Relaxed structures from a DFT study of the step Ru(chd)(CO)3 → Ru(chd)(CO)2* + CO (chd = 1,3-cyclohexadiene) on α-cristobalite SiO2(101) with 4.9 single silanols per nm²

They can include metastable forms, forms that only their symmetry keeps from distorting, and reference structures, such as a clean host or a free molecule. Many lattices were held, and may come from another functional. Learned potentials proposed many of the starting structures, and made any amorphous part.

A slab (8 C, 24 H, 66 O, 1 Ru and 32 Si atoms), relaxed in r2SCAN+rVV10 with the first 40 atoms held:
131
Lattice="12.8567 0 0 -2.0524 12.6918 0 0 0 23" pbc="T T F"
H 7.08 2.814 4.75
H 3.353 5.987 4.75
H -0.375 9.16 4.75
H 8.755 12.333 4.75
H 1.73 0.184 5.224
H 10.859 3.357 5.224
H 7.132 6.53 5.224
H 3.405 9.703 5.224
O 5.86 1.102 6.082
Si 6.589 2.542 6.105
O 2.133 4.275 6.082
Si 2.862 5.715 6.105
O 11.262 7.448 6.082
Si -0.866 8.888 6.105
O 7.535 10.621 6.082
Si 8.264 12.061 6.105
O 9.266 0.518 6.524
O 5.539 3.691 6.524
O 1.812 6.864 6.524
O 10.942 10.037 6.524
Si 2.254 0.294 6.593
O 0 2.816 6.648
Si 11.383 3.467 6.593
O 9.129 5.989 6.648
Si 7.656 6.64 6.593
O 5.402 9.162 6.648
Si 3.929 9.813 6.593
O 1.675 12.335 6.648
O 2.383 1.84 7.04
O 11.512 5.013 7.04
O 7.785 8.186 7.04
O 4.058 11.358 7.04
Si 5.232 0.017 7.095
Si 1.505 3.19 7.095
Si 10.634 6.363 7.095
Si 6.907 9.536 7.095
O 7.806 2.577 7.164
O 4.078 5.75 7.164
O 0.351 8.923 7.164
O 9.48 12.096 7.164
Si 9.103 1.717 7.601
O 10.409 2.67 7.617
Si 5.38 4.893 7.603
O 6.681 5.85 7.615
Si 1.651 8.063 7.604
O 2.952 9.023 7.617
Si 10.78 11.241 7.599
O -0.772 12.193 7.618
O 5.247 0.664 8.575
O 1.537 3.814 8.582
O 10.641 7.006 8.577
O 6.943 10.179 8.572
O 8.886 1.121 9.086
O 5.198 4.32 9.101
O 1.464 7.479 9.1
O 10.577 10.678 9.098
Si 4.595 0.443 10.03
O 0.057 2.199 10.038
Si 0.883 3.594 10.036
O 9.24 5.338 10.035
Si 10.003 6.766 10.04
O 5.466 8.515 9.968
Si 6.264 9.924 10.007
O 1.757 11.713 10.014
O 5.246 11.134 10.334
O 3.588 1.65 10.386
O -0.114 4.822 10.354
O 8.992 7.976 10.397
Si 9.397 1.319 10.609
Si 5.706 4.535 10.627
Si 1.954 7.691 10.631
Si 11.067 10.888 10.625
O 10.866 0.67 10.795
O -0.32 10.247 10.829
O 7.169 3.9 10.852
O 3.426 7.081 10.875
O 9.545 2.882 10.974
O 5.828 6.105 10.992
O 2.075 9.268 10.977
O -1.647 12.448 11.027
O 5.763 0.428 11.15
Si 12.386 1.115 11.115
Si 8.714 4.263 11.138
O 11.187 6.794 11.14
Si 4.974 7.467 11.109
O 7.407 9.926 11.149
Si 1.218 10.624 11.079
O 2.04 3.599 11.164
Si 3.39 2.782 11.542
Si -0.358 5.931 11.513
Si 8.756 9.117 11.528
Si 5.03 12.249 11.491
O 8.36 0.544 11.585
O 4.654 3.782 11.59
O 0.913 6.933 11.608
O 10.016 10.132 11.585
O -0.271 1.82 12.571
O 8.896 4.861 12.632
O 5.185 8.161 12.573
O 1.401 11.277 12.582
H 2.293 11.585 12.806
O -0.686 5.192 12.926
O 4.682 11.507 12.903
O 3.258 2.123 13.014
H 9.8 4.974 12.952
H 6.062 8.053 12.966
O 8.442 8.484 12.987
H 5.008 10.604 13.006
H -0.319 4.309 13.053
H 2.419 1.704 13.226
H 12.575 1.24 13.346
H 9.197 8.134 13.475
O 11.276 8.242 13.8
C -0.821 9.115 13.897
H 2.65 8.625 13.964
Ru 0.376 10.422 14.487
C -0.867 11.805 14.587
O -1.661 12.656 14.646
C 2.046 8.951 14.809
H 3.204 10.819 15.007
H 0.996 7.104 15.065
C 2.388 10.208 15.388
C 1.493 7.849 15.693
H 2.327 7.331 16.185
C 1.481 10.741 16.33
C 0.312 9.905 16.54
H -0.449 7.91 16.675
C 0.518 8.416 16.74
H 1.622 11.72 16.774
H -0.484 10.338 17.142
H 0.891 8.24 17.758

A slab (8 C, 24 H, 66 O, 1 Ru and 32 Si atoms), relaxed in rev-vdW-DF2 with the first 40 atoms held:
131
Lattice="12.8567 0 0 -2.0524 12.6918 0 0 0 23" pbc="T T F"
H 7.08 2.814 4.75
H 3.353 5.987 4.75
H -0.375 9.16 4.75
H 8.755 12.333 4.75
H 1.73 0.184 5.224
H 10.859 3.357 5.224
H 7.132 6.53 5.224
H 3.405 9.703 5.224
O 5.86 1.102 6.082
Si 6.589 2.542 6.105
O 2.133 4.275 6.082
Si 2.862 5.715 6.105
O 11.262 7.448 6.082
Si -0.866 8.888 6.105
O 7.535 10.621 6.082
Si 8.264 12.061 6.105
O 9.266 0.518 6.524
O 5.539 3.691 6.524
O 1.812 6.864 6.524
O 10.942 10.037 6.524
Si 2.254 0.294 6.593
O 0 2.816 6.648
Si 11.383 3.467 6.593
O 9.129 5.989 6.648
Si 7.656 6.64 6.593
O 5.402 9.162 6.648
Si 3.929 9.813 6.593
O 1.675 12.335 6.648
O 2.383 1.84 7.04
O 11.512 5.013 7.04
O 7.785 8.186 7.04
O 4.058 11.358 7.04
Si 5.232 0.017 7.095
Si 1.505 3.19 7.095
Si 10.634 6.363 7.095
Si 6.907 9.536 7.095
O 7.806 2.577 7.164
O 4.078 5.75 7.164
O 0.351 8.923 7.164
O 9.48 12.096 7.164
Si 9.104 1.712 7.623
O 10.418 2.671 7.649
Si 5.381 4.888 7.625
O 6.69 5.852 7.647
Si 1.652 8.058 7.625
O 2.961 9.024 7.649
Si 10.782 11.236 7.62
O -0.762 12.195 7.649
O 5.239 0.672 8.588
O 1.541 3.826 8.593
O 10.64 7.016 8.589
O 6.947 10.191 8.583
O 8.873 1.103 9.115
O 5.189 4.304 9.131
O 1.451 7.457 9.127
O 10.574 10.658 9.127
O 5.46 8.504 9.981
Si 6.251 9.931 10.022
Si 4.584 0.456 10.056
O 0.06 2.187 10.057
Si 0.874 3.603 10.053
O 9.246 5.323 10.06
Si 9.993 6.773 10.061
O 1.757 11.706 10.058
O 5.209 11.142 10.338
O 3.554 1.662 10.408
O -0.153 4.827 10.361
O 8.955 7.979 10.413
Si 9.411 1.291 10.646
Si 5.72 4.517 10.664
Si 1.967 7.661 10.665
Si 11.082 10.864 10.664
O 10.883 0.614 10.817
O 7.183 3.849 10.883
O 3.441 7.019 10.898
O -0.306 10.191 10.875
O 9.59 2.862 11.019
O 5.881 6.097 11.033
O 2.125 9.246 11.015
Si 4.989 7.45 11.143
Si 1.238 10.598 11.133
O -1.597 12.433 11.068
O 5.763 0.477 11.181
Si 12.404 1.094 11.15
O 2.024 3.638 11.205
Si 8.733 4.242 11.182
O 11.178 6.833 11.18
O 7.388 9.957 11.188
Si -0.377 5.929 11.549
Si 5.011 12.249 11.523
O 8.372 0.52 11.646
Si 3.372 2.792 11.588
O 4.658 3.782 11.649
Si 8.734 9.119 11.568
O 10.017 10.123 11.641
O 0.92 6.914 11.665
O -0.266 1.811 12.619
O 5.184 8.163 12.617
O 8.906 4.847 12.688
O 1.425 11.236 12.657
H 2.343 11.504 12.883
O 4.617 11.482 12.928
H 9.823 4.956 13.009
O -0.735 5.172 12.963
H 6.07 8.054 13.019
O 8.4 8.476 13.034
H 4.949 10.568 13.022
O 3.229 2.126 13.07
H -0.364 4.279 13.086
H 2.367 1.73 13.283
H 12.584 1.22 13.401
H 9.162 8.136 13.54
O 11.235 8.235 13.945
C -0.839 9.102 14.018
H 2.628 8.544 14.092
Ru 0.386 10.404 14.589
C -0.847 11.805 14.678
O -1.645 12.665 14.741
C 2.032 8.9 14.941
H 3.235 10.757 15.111
H 0.961 7.057 15.234
C 2.398 10.165 15.499
C 1.464 7.821 15.849
H 2.298 7.306 16.362
C 1.497 10.732 16.434
C 0.31 9.917 16.656
H -0.497 7.93 16.816
C 0.487 8.424 16.881
H 1.657 11.721 16.869
H -0.488 10.376 17.25
H 0.85 8.255 17.913

A slab (8 C, 24 H, 66 O, 1 Ru and 32 Si atoms), relaxed in PBEsol with the first 40 atoms held:
131
Lattice="12.8567 0 0 -2.0524 12.6918 0 0 0 23" pbc="T T F"
H 7.08 2.814 4.75
H 3.353 5.987 4.75
H -0.375 9.16 4.75
H 8.755 12.333 4.75
H 1.73 0.184 5.224
H 10.859 3.357 5.224
H 7.132 6.53 5.224
H 3.405 9.703 5.224
O 5.86 1.102 6.082
Si 6.589 2.542 6.105
O 2.133 4.275 6.082
Si 2.862 5.715 6.105
O 11.262 7.448 6.082
Si -0.866 8.888 6.105
O 7.535 10.621 6.082
Si 8.264 12.061 6.105
O 9.266 0.518 6.524
O 5.539 3.691 6.524
O 1.812 6.864 6.524
O 10.942 10.037 6.524
Si 2.254 0.294 6.593
O 0 2.816 6.648
Si 11.383 3.467 6.593
O 9.129 5.989 6.648
Si 7.656 6.64 6.593
O 5.402 9.162 6.648
Si 3.929 9.813 6.593
O 1.675 12.335 6.648
O 2.383 1.84 7.04
O 11.512 5.013 7.04
O 7.785 8.186 7.04
O 4.058 11.358 7.04
Si 5.232 0.017 7.095
Si 1.505 3.19 7.095
Si 10.634 6.363 7.095
Si 6.907 9.536 7.095
O 7.806 2.577 7.164
O 4.078 5.75 7.164
O 0.351 8.923 7.164
O 9.48 12.096 7.164
Si 9.103 1.714 7.617
O 10.415 2.67 7.637
Si 5.384 4.893 7.618
O 6.688 5.854 7.634
Si 1.653 8.06 7.618
O 2.957 9.024 7.637
Si 10.786 11.241 7.617
O -0.763 12.198 7.636
O 5.217 0.65 8.593
O 1.553 3.817 8.59
O 10.627 6.997 8.594
O 6.953 10.179 8.582
O 8.86 1.116 9.109
O 5.216 4.335 9.134
O 1.455 7.462 9.119
O 10.62 10.702 9.142
O 0.024 2.202 10.015
Si 0.866 3.595 10.037
O 5.428 8.521 9.966
Si 6.248 9.926 10.014
Si 4.583 0.461 10.072
O 9.225 5.343 10.096
Si 9.994 6.776 10.073
O 1.742 11.726 10.124
O -0.147 4.829 10.325
O 5.223 11.149 10.316
O 3.577 1.679 10.423
O 8.984 8 10.424
Si 9.377 1.306 10.642
Si 5.703 4.566 10.675
Si 1.939 7.667 10.662
Si 11.071 10.933 10.691
O 10.853 0.652 10.812
O 3.418 7.058 10.92
O 9.53 2.871 11.019
O 7.156 3.911 10.954
O 2.063 9.247 11.01
O -0.328 10.281 10.991
Si 12.359 1.155 11.144
O 5.847 6.141 11.05
Si 4.96 7.493 11.145
O -1.641 12.498 11.109
O 5.781 0.488 11.17
O 1.997 3.608 11.202
Si 8.716 4.266 11.219
O 11.186 6.827 11.179
O 7.369 9.926 11.187
Si 1.234 10.62 11.199
Si -0.381 5.904 11.527
Si 5.007 12.24 11.505
O 8.364 0.509 11.645
Si 3.368 2.812 11.589
O 4.619 3.839 11.633
Si 8.742 9.138 11.569
O 9.985 10.183 11.629
O 0.907 6.895 11.653
O 12.509 1.934 12.578
O 5.168 8.235 12.6
O 8.95 4.84 12.722
O 1.537 11.19 12.727
O -0.744 5.114 12.916
H 4.897 10.511 12.931
H 2.492 11.379 12.9
O 4.581 11.439 12.882
H -0.457 4.178 12.961
H 9.886 4.968 12.985
H 6.059 8.126 12.992
O 8.452 8.515 13.045
O 3.265 2.181 13.082
H 2.423 1.77 13.342
H -0.166 1.385 13.373
H 9.242 8.357 13.6
O 11.121 8.668 14.231
C -0.878 9.461 14.263
H 2.465 8.563 14.501
C -0.623 12.195 14.647
O 0.736 0.455 14.65
Ru 0.448 10.694 14.712
H 3.301 10.828 15.188
C 1.918 9.095 15.29
C 2.411 10.384 15.655
H 0.68 7.428 15.839
C 1.253 8.227 16.338
C 1.578 11.165 16.493
C 0.321 10.509 16.816
H 1.838 12.187 16.784
H 2.038 7.714 16.93
H -0.685 8.665 17.244
C 0.346 9.061 17.254
H -0.429 11.128 17.326
H 0.683 9.007 18.308
